Computed values

compound & symmetry & system & measured & theory & remark & elastic Debye temperature [K] \\
\hline
ordered Sc$_{0.5}$In$_{0.5}$N & R$\bar{3}$m, rhombohedral & - & - & PBE & - & 570.7 \\
CaF$_4$Pb & P4/mmm, tetragonal & - & - & PBE & - & 298.4 \\
CoCrRuSi & F$\bar{4}$3m, cubic & - & - & PBEsol & - & 450.7 \\
Ni$_5$Si$_3$ & Cmmm, orthorhombic & - & - & PBE & - & 483.1 \\
As$_2$In$_3$P & Cmc2$_1$, orthorhombic & - & - & GFN1-xTB (tight binding) & - & 204.3 \\
AlAsIn$_2$N$_2$ & Imm2, orthorhombic & - & - & MACE-MPA-0 (machine-learned potential) & - & 324.8 \\
Al3PAs2 & Imm2 & - & - & PET-OMat-S (machine-learned potential) & - & 420.5 \\
VPt3 & Pm-3m & - & - & r2SCAN & - & 349.1 \\
full-Heusler Co$_2$GaZr & - & - & - & PBEsol & - & 418.4 \\
rock-salt InN & Fm-3m & - & InN (P63mc): Debye temperature 674 K (300 K) & PBEsol & - & 501.0 \\
cubic perovskite AlO$_3$Y & - & - & - & SevenNet-0+D3(BJ) (machine-learned potential) & - & 707.1 \\
BrCsI$_2$Sn & Imma, orthorhombic & Imma order & - & PBEsol & - & 132.7 \\
NaS$_2$Zr & R3m, rhombohedral & - & - & PBE & - & 352.5 \\
Al2O3 & R3m & - & Al2O3 (phase not stated): Debye temperature 923 K & CHGNet 0.3.0 (machine-learned potential) & - & 789.0 \\
AsGa & Pa$\bar{3}$, cubic & on the lattice of InAs & unstrained AsGa (F-43m): Debye temperature 350 K & PBE & - & 253.3 \\
CNTaTi & P4/mmm, tetragonal & - & - & PBE & - & 660.5 \\
C$_2$HfY & R$\bar{3}$m, rhombohedral & - & - & PBEsol & - & 501.1 \\
HfN$_2$W & P$\bar{6}$m2, hexagonal & - & - & PBE & - & 480.7 \\
Mn$_2$TlV & Fm$\bar{3}$m, cubic & on the lattice of VMn2Al & - & r2SCAN & doubtful & 294.1 \\
BaCaHf$_2$O$_6$ & Pmm2, orthorhombic & - & - & PBE & - & 438.3 \\
CSi$_7$ & Pmm2, orthorhombic & - & - & r2SCAN & - & 715.9 \\
CoCu & R$\bar{3}$m, rhombohedral & - & - & PET-OMat-S (machine-learned potential) & - & 415.2 \\
ordered In$_{0.4}$Al$_{0.6}$As & R3m, rhombohedral & - & - & PET-OMat-S (machine-learned potential) & - & 303.0 \\
Al$_6$AsP$_3$Sb$_2$ & Pm, monoclinic & - & - & SevenNet-0 (machine-learned potential) & - & 334.0 \\
LuO$_8$ScTa$_2$ & P2, monoclinic & - & - & PBEsol & - & 411.0 \\
InNaS & P4/mmm, tetragonal & - & - & PBE & - & 217.3 \\
CdZnS2 & Pmc21 & - & - & PBE & - & 270.6 \\
Cu3Au-type MnPt$_3$ & - & - & - & PBE & doubtful & 304.8 \\
ordered Sn$_{0.25}$Si$_{0.25}$Ge$_{0.5}$ & Pmm2, orthorhombic & - & - & PBEsol & - & 325.6 \\
S$_8$Sn$_3$Zr & R$\bar{3}$m, rhombohedral & - & - & PBE & - & 270.9 \\
half-Heusler IrMnSb & - & - & - & PBEsol & - & 255.6 \\
Al2AsSb & Pmn21 & - & - & PET-OMat-S (machine-learned potential) & - & 325.3 \\